| Formula | Symmetry | System | Theory | Remark | Result |
|---|---|---|---|---|---|
| rhombohedral ordered In0.75Al0.25P0.25Sb0.75 | R3m, no. 160 | - | PET-OMAD-S (machine-learned potential) | - | GH 22.73 GPa; E_VRH 58.72 GPa; c11 80.93 GPa; c12 29.94 GPa; c13 27.46 GPa; c33 91.11 GPa |
| tetragonal Fe1 In4 Ir5 | P4/mmm, no. 123 | (101) surface plane, 11.9 Å film | PBEsol | - | electronic density of states near the Fermi level (within about 0.2 eV) 0.779 states/eV per atom; spin polarisation of the electronic states near the Fermi level -6.93 %; maximum spin magnetic moment on a single atom 2.798 μB |
| wurtz-kesterite Ag2ZnSiS4 | - | Cu_Zn defect, 1 in 4 | HSE06 | doubtful: it includes the strain energy of another functional's geometry | energy of substitution 1.86 eV |
| CsCl-type PdCu | - | Hf_Cu defect, 25% Hf | rSCAN | doubtful: the average over energy may be far from the value at the Fermi level itself, and can even change the other way | electronic density of states near the Fermi level (within about 0.4 eV) 0.372 states/eV per atom |
| VMnGa | I4mm | - | PBEsol | - | bulk modulus K 200 GPa |
| rhombohedral Fe1 La2 Li1 O6 | R-3, no. 148 | Be_Fe defect, 1 in 4 | r2SCAN+rVV10 | not the ground state; doubtful: the cell isn't fully relaxed | net spin magnetization integrated over the cell 12 μB; maximum spin magnetic moment on a single atom 2.446 μB |
| BaCaS2 | P63/mmc | (11-20) surface, 10.4 Å film | r2SCAN+rVV10+SOC | - | conduction band minimum below the vacuum level 1.59 eV |
| cubic O6 Ra2 Ta1 Tl1 | Fm-3m, no. 225 | (110) surface plane, 12.0 Å film | HSE06 | - | surface energy σ 1.04 J/m2 |
| ordered GeSe0.5Te0.5 | - | Li_Ge defect (3-fold site) in a sheet, 12.5% Li | PBEsol | - | thickness d from the bottommost to the topmost atom 3.090 angstrom; mean distance between the dopant and its 3 nearest neighbours 2.738 angstrom; relative variation of the area per atom -3.671 % |
| tetragonal Cd7 Se6 Te1 | I-4m2, no. 119 | As_Se defect (site 2 of 3), 1 in 12 | PBEsol | doubtful | net spin magnetization integrated over the cell 0.405 μB; maximum spin magnetic moment on a single atom 0.131 μB |
| Pu3Ga | Pm-3m | (311) surface, 8.0 Å film | PBEsol | not the ground state | electronic density of states near the Fermi level (within about 0.2 eV) 3.910 states/eV per atom; spin polarisation of the electronic states near the Fermi level 79.45 %; maximum spin magnetic moment on a single atom 5.245 μB |
| beta-Nb2C | - | Sr_Nb defect, 1 in 18 | r2SCAN+SOC | - | electronic density of states near the Fermi level (within about 0.4 eV) 0.542 states/eV per atom |
| Ba2FeNbO6 | Fm-3m | N substituting for O, 1 in 24 | PBEsol | not the ground state; doubtful: the moment doesn't fit the electron count, so bands are partly filled on this k-mesh | net spin magnetization integrated over the cell 18.78 μB; maximum spin magnetic moment on a single atom 3.849 μB |
| trigonal Fe2 Ga3 | P-3m1, no. 164 | - | PBEsol | - | magnetic moment per atom 0.76 μ_B/atom |
| orthorhombic Ag4 Au3 | Immm, no. 71 | (010) surface plane, 6.1 Å film | HSE06 | doubtful: it includes the strain energy of another functional's geometry | surface energy σ 0.95 J/m2 |
| HfZrTi2N4 | P4/mmm | Ge substituting for Ti, 1 in 8 | r2SCAN | - | a 3.143 angstrom; cell length c 8.874 angstrom; mean distance between the dopant and its 6 nearest neighbours 2.282 angstrom; volumetric strain based on volume per atom 1.512 % |
| SnSi2Ge3 | C2221 | - | r2SCAN | - | a 5.741 angstrom; b lattice parameter 17.14 angstrom; cell length c 5.725 angstrom; ρ 4.631 g/cc; average nearest-neighbor distance 2.442 angstrom; mean nearest-neighbour (NN) distance of tin for a coordination number of 4 2.611 angstrom |
| cubic Ag1 Au1 Mg2 | Fm-3m, no. 225 | - | r2SCAN | - | V/N 17.7 Å3/atom |
| trigonal As8 Ga9 N1 | P31m, no. 157 | neutral V_Ga defect (site 3 of 4), 36-atom cell, from the pure elements | LDA | doubtful: it includes the strain energy of another functional's geometry | formation energy 3.22 eV |
| Nb5Al3 | - | (101) film, about 11 Å thick | HSE06 | - | calculated E_gap 0.00 eV |
| hexagonal Ag3 In1 | P6_3/mmc, no. 194 | (0001) surface plane, 9.5 Å film | PBEsol | - | E_vac − EF 4.52 eV |
| A15 Mo3Si | - | Na_Mo defect, 1 in 24 | HSE06 | - | energy of substitution 3.79 eV |
| monoclinic Ge3 Si4 Sn5 | Pm, no. 6 | Ga_Si defect (next to 2 Ge and 2 Si), 1 in 8 | LDA | - | energy of substitution -0.17 eV |
| heazlewoodite-type Ni3Se2 | - | (0001) surface plane, 19.0 Å film | PBEsol | - | electronic density of states near the Fermi level (within about 0.2 eV) 0.620 states/eV per atom |
| Te2 W1 | - | Sb_Te defect in a sheet, 1 in 24 | PBEsol | doubtful | energy of substitution 1.27 eV |
| trigonal Co2 Ge2 Sc1 Zn1 | P-3m1, no. 164 | Ni_Co defect, 1 in 12 | LDA | - | electronic density of states near the Fermi level (within about 0.4 eV) 0.673 states/eV per atom |
| tetragonal B1 Co2 Si1 Zr1 | I4mm, no. 107 | Pd_Co defect, 1 in 10 | r2SCAN | - | a 3.624 angstrom; cell length c 9.079 angstrom; mean distance between the dopant and its 4 nearest neighbours 2.274 angstrom; volumetric strain based on volume per atom 1.938 % |
| monoclinic Ag1 Au4 | C2/m, no. 12 | - | EAM (force field) | doubtful | GH 30.70 GPa; E_VRH 86.47 GPa; c11 189.8 GPa; c12 134.6 GPa; c13 146.6 GPa; c33 178.7 GPa |
| tetragonal Au1 Pd1 Sn1 | I4mm, no. 107 | (110) surface plane, 10.0 Å film | PBEsol | - | electronic density of states near the Fermi level (within about 0.2 eV) 0.292 states/eV per atom |
| tetragonal C1 N1 O2 Sc4 | I4/mmm, no. 139 | Bi_Sc defect (next to 1 C, 1 N and 4 O), 1 in 16 | PBEsol | - | electronic density of states near the Fermi level (within about 0.4 eV) 0.248 states/eV per atom |
| tetragonal Ga2 S1 Si1 | I-42d, no. 122 | Ge_Ga defect, 1 in 20 | r2SCAN | - | energy of substitution 1.48 eV |
| hexagonal Mo1 Sb2 Y6 | P-62m, no. 189 | (10-10) surface plane, 21.0 Å film | PBEsol+DMFT | - | largest screened d-shell local moment in the paramagnetic phase 0.077 μB; largest equal-time local magnetic moment of any d shell 1.829 μB; mass enhancement m*/m 1.012 |